Calculated properties

r²SCAN gives the Fe-Ru-Pt compound FeRu3Pt4 (I4/mmm) (remark: not the ground state; doubtful: a missing or small moment may come from starting with too little spin, or none) an enthalpy of mixing ΔH_mix from the P4/mmm end members FePt and RuPt of -7.825 meV per atom.